First-principles data

Q: What does RPBE//r2SCAN+rVV10 give for the reaction N2H4 → NHNH2* + H* (dissociative adsorption) on bare Al(111) (1.10 nm² cell) (remark: r2SCAN+rVV10 missed its lab check on barriers)?
A: The activation energy from the adsorbed state is 1.16 eV, the saddle-point energy relative to the separated reactants is 0.79 eV and the reverse reaction barrier is 1.11 eV.

Task: estimate the rev-vdW-DF2//r2SCAN+rVV10 result for the etch step *Al + *NH2 + HCl(g) → *Al-Cl + NH3(g) (HCl turning NH2 into NH3; once the site has reacted with 1 HCl) on AlN(10-10), with one NH2 on each top Al and one H on each top N (0.93 nm² cell) (remark: not checked against measurements; includes the relief of any strain from the step before; no saddle was found).
Answer: activation energy from the adsorbed state 2.91 eV

Task: estimate the ωB97M-V//r2SCAN+rVV10 result for the reaction OH* + NH3 → NH2* + H2O (surface group's replacement) on hydroxylated anatase TiO₂(001) with 4.7×10¹⁴ cm⁻² terminal OH groups (1.28 nm² cell) (remark: not checked against measurements; a barrierless path may exist; the barrier may be largely the molecule's release from another site).
Answer: activation energy from the adsorbed state 1.18 eV, saddle-point energy relative to the separated reactants 0.34 eV, energy barrier of the reverse surface reaction, from adsorbed products 0.21 eV and max(Ej − Ei) over all states i and later states j of the reaction path, including the desorbed state 1.57 eV

Q: What does RPBE//r2SCAN+rVV10 give for the reaction O-Co(iPr-amd)* + H2O + H2O → O-Co(OH)* + HiPr-amd + H2O (co-reactant's ligand exchange; following O-H* + Co(iPr-amd)2 → O-Co(iPr-amd)* + HiPr-amd; the grafted Co is bonded to one O and one OH of the surface; iPr-amd = N,N'-diisopropylacetamidinato) on SiO₂(101) surface (α-cristobalite) bearing 4.9 OH/nm² as single silanols (1.63 nm² cell) (remark: r2SCAN+rVV10 missed its lab check on barriers; the reference surface isn't in its lowest form; the reference surface relaxed to a lower form)?
A: The activation energy from the adsorbed state is 0.29 eV, the saddle-point energy relative to the separated reactants is -0.23 eV, the energy barrier of the reverse surface reaction, from adsorbed products is 0.39 eV and the max(Ej − Ei) over all states i and later states j of the reaction path, including the desorbed state is 0.54 eV.

Q: What does r2SCAN+rVV10 give for the ligand transfer F* + Ga(NMe2)3 → NMe2* + GaF(NMe2)2, which hands NMe2 to a top Al atom (originally bonded to 3 O and 3 F) on fluorinated α-Al2O3(0001), with 15.3 F per nm² (1.37 nm² cell) (remark: this method missed its lab check on barriers; a surface atom is also pulled from its site; no saddle was found; the product has a lower form)?
A: The activation energy from the adsorbed state is 3.47 eV and the largest cumulative energy rise from any state to a later one on the reaction and desorption pathway is 3.47 eV.

Task: estimate the HSE06-D3(BJ)//r2SCAN+rVV10 result for the reaction Br* + H* → HBr(g) (recombinative desorption) at facing atoms of two dimer rows (Ge-Br and Ge-H) on otherwise clean Ge(001)-2×1 (2.56 nm² cell) (remark: r2SCAN+rVV10 missed its lab check on barriers; no saddle was found).
Answer: activation energy 1.79 eV

Q: What does HSE06-D3(BJ)//r2SCAN+rVV10 with a ωB97M-V cluster correction give for the reaction N-H* + As(NMe2)3 → N-As(NMe2)2* + HNMe2 (first ligand exchange) on (0001) face of β-Si₃N₄ bearing 6.0 NH₂ and 6.0 NH per 100 Å² (1.50 nm² cell) (remark: r2SCAN+rVV10 missed its lab check on barriers)?
A: The activation energy from the adsorbed state is 1.48 eV, the relative energy of the TS (separated reactants = 0) is 0.78 eV and the reverse energy barrier from the product state before desorption is 0.13 eV.

Task: estimate the rev-vdW-DF2//r2SCAN+rVV10 result for the ligand transfer F* + AlCl(CH3)2 → Cl* + AlF(CH3)2, which hands Cl to a top Al atom (originally bonded to 5 F) on (112̄0) surface of α-AlF₃ (1.39 nm² cell) (remark: r2SCAN+rVV10 missed its lab check on barriers; a higher saddle may lie on the way; a lower path may exist).
Answer: activation energy from the adsorbed state 0.20 eV, transition-state energy vs. reactants at infinite separation -1.52 eV and transition-state energy relative to the adsorbed products 0.22 eV